Calculated properties

monoclinic ZrHfO4 (Pc), complex formed by a Hf vacancy and H at an interstitial site, ferroelectric orthorhombic phase with alternating (001) planes of Hf and Zr, q = -1 / r²SCAN (remark: such values missed their lab check) / initial-state O 1s binding-energy shift from the perfect crystal (one atom 2.9 Å from the defect's centre): -0.80 eV / initial-state O 1s binding-energy shift from the perfect crystal (one atom 3.0 Å from the defect's centre): -0.72 eV / initial-state O 1s binding-energy shift from the perfect crystal (one atom 3.7 Å from the defect's centre): -0.17 eV / initial-state O 1s binding-energy shift from the perfect crystal (one atom 3.8 Å from the defect's centre): -0.27 eV
α-quartz SiO2 (P3221), complex formed by Si-site Mg and O-site S, charge state 0 / r²SCAN (remark: such values missed their lab check) / initial-state O 1s binding-energy shift from the perfect crystal (one atom 1.2 Å from the defect's centre): 1.52 eV / initial-state O 1s binding-energy shift from the perfect crystal (one atom 1.9 Å from the defect's centre): -2.21 eV / initial-state O 1s binding-energy shift from the perfect crystal (one atom 2.2 Å from the defect's centre): -2.20 eV / initial-state Si 2p binding-energy shift from the perfect crystal (one atom 2.8 Å from the defect's centre): 0.52 eV / initial-state Si 2p binding-energy shift from the perfect crystal (one atom 3.0 Å from the defect's centre): 0.23 eV / initial-state Si 2p binding-energy shift from the perfect crystal (one atom 3.1 Å from the defect's centre): -1.04 eV
α-Al2O3 (R-3c), F on O's site, charge -1 / r²SCAN (remark: such values missed their lab check) / initial-state O 1s binding-energy shift from the perfect crystal (one atom 2.5 Å from the defect's centre): -0.52 eV / initial-state O 1s binding-energy shift from the perfect crystal (one atom 2.6 Å from the defect's centre, the 3rd highest in value of 3 sorts there): -1.24 eV / initial-state O 1s binding-energy shift from the perfect crystal (one atom 2.6 Å from the defect's centre, the 2nd highest in value of 3 sorts there): -0.75 eV / initial-state O 1s binding-energy shift from the perfect crystal (one atom 2.6 Å from the defect's centre, the highest in value of 3 sorts there): -0.41 eV / initial-state O 1s binding-energy shift from the perfect crystal (one atom 2.7 Å from the defect's centre, the lower in value of 2 sorts there): -0.29 eV / initial-state O 1s binding-energy shift from the perfect crystal (mean over 2 atoms 2.7 Å from the defect's centre, the higher in value of 2 sorts there): -0.22 eV
monoclinic HfO2 (P21/c), Zr on Hf's site next to a vacancy of O, charge +2, on the O site with 3 Hf at 2.04 to 2.14 Å / r²SCAN (remark: such values missed their lab check) / initial-state O 1s binding-energy shift from the perfect crystal (one atom 2.0 Å from the defect's centre): 0.75 eV / initial-state O 1s binding-energy shift from the perfect crystal (one atom 2.1 Å from the defect's centre): 0.57 eV / initial-state O 1s binding-energy shift from the perfect crystal (one atom 2.3 Å from the defect's centre): 0.51 eV / initial-state O 1s binding-energy shift from the perfect crystal (one atom 2.4 Å from the defect's centre): 0.42 eV / initial-state O 1s binding-energy shift from the perfect crystal (one atom 2.9 Å from the defect's centre): 0.65 eV / initial-state O 1s binding-energy shift from the perfect crystal (one atom 3.0 Å from the defect's centre): 0.74 eV